Computed values

Calculations on ReCoSr2O6 in I4/m with r2SCAN (remark: not the ground state; doubtful) yield a largest spin moment on one atom of 2.512 μB. Calculations on AlV3C2 in P63/mmc with MACE-MPA-0 (machine-learned potential) yield a bulk modulus of 232 GPa. Calculations on CrO in P42/mmc ((001) in-plane biaxial strain of -1.6%) with r2SCAN yield a strain normal to the (001) plane of 1.185 %. Calculations on NiCoSi2 in Pmm2 with PET-OMat-S (machine-learned potential) yield a formation energy of -0.5 eV/atom. With optB88-vdW, we obtain for AlGaIn2S5O in Cm (-3.6% uniaxial strain parallel to [010]) (remark: doubtful) a hole mass (harmonic mean over directions) of 0.611 m_e. With r2SCAN, we obtain for Ti2BiNaO6 in P4mm (remark: doubtful) an electron effective mass of 1.01 m_e. With PBEsol, we obtain for ordered Hf0.25Zr0.75Se2 in Cmmm a volume of 23 Å³/atom. Calculations on ordered Mg0.25Zn0.75Se0.5Te0.5 in P3m1 with PBEsol yield a computed smallest direct gap of 0.712 eV. Calculations on bcc Au with PBEsol yield a density of states within about 0.2 eV of the Fermi level of 0.285 states/eV per atom and a mean Fermi velocity of 13.96 10⁵ m/s. With r2SCAN, we obtain for a 2D form of TaS2 a lowest optical phonon at the zone centre (negative if imaginary) of 207.7 cm⁻¹. Calculations on GaAl4InN6 in P3m1 with PBE yield a hole mass (harmonic mean over directions) of 0.781 m_e. With MACE-MPA-0 (machine-learned potential), we obtain for CeSrO3 in P3m1 ((0001) in-plane biaxial strain of -1%) a volume of 16 Å³/atom. With rigid-ion Morse (force field), we obtain for ordered BaZr0.5Ti0.5O3 in Amm2 ((001) in-plane biaxial strain of +3%) (remark: doubtful) a volume of 14 Å³/atom. In the lab, unstrained AlAs (F-43m) shows a smallest direct gap of 3.0 eV (300 K). Calculations on AlAs (+3% uniaxial strain parallel to [001]) with PBE+D3(BJ) yield a computed smallest direct gap of 1.863 eV. Calculations on a 2D form of SnZrO4 with HSE06 yield a computed smallest direct gap of 4.894 eV. With PBE+U, we obtain for GaV3Li2O8 in P2/c a lattice constant a of 5.951 Å, a lattice constant b of 5.971 Å, a lattice constant c of 10.28 Å and a β of the conventional cell of 125.0 °.